Simulation summary

We ran DFT (r2SCAN) on BiMg2O2(AsO4) (Cmcm) and found that its electronic permittivity by r2SCAN is 3.45. We ran the study of a defect (r2SCAN, against HSE06's band edges, with one trapped carrier's self-interaction removed) on Sr_La in Ba3La4O9 (R3) and found that its defect's formation energy in mid-gap, under the growth that favours it is -0.37 eV. We ran hybrid DFT (HSE06) on Ca3TiO5 (I4/mcm) and found that its computed least direct gap is 4.45 eV. We ran r2SCAN+rVV10 on the (0001) surface of Ge2Se3 (P-31m) and found that its ionization energy is 6.2 eV. We ran DFT (r2SCAN) on the (10-11) surface of α-Y and found that its surface energy is 1.1 J/m2. When the (111) surface of Ta3MnPt12 (Im-3m) is calculated with DFT (r2SCAN), the adsorption energy of CO by r2SCAN is -1.55 eV, the adsorption energy of C by r2SCAN is 3.32 eV and the adsorption energy of C less that of CO by r2SCAN is 4.87 eV. We ran DFT (r2SCAN) on Sc7In3N2 (I4/mmm) and found that its energy of formation is -1.1 eV/atom. When Si2Te (Cmcm) is calculated with r2SCAN+U+rVV10, the exfoliation energy is 20.3 meV/Å² and the exfoliation energy without the dispersion term is 5.64 meV/Å². We ran G0W0@r2SCAN on HfSiTe4 (Cmc21) and found that its computed band gap by G0W0 is 0.84 eV. When CeNi4Zn (P-6m2) is calculated with r2SCAN+rVV10, the energy of formation is -0.3 eV/atom. When Zr24W7ReN48 (Cm) is calculated with DFT (r2SCAN), the energy of formation is -1.4 eV/atom. When the (110) surface of Be8Cd7PbGe16P32 (I-4) is calculated with DFT (r2SCAN), the surface energy is 0.7 J/m2.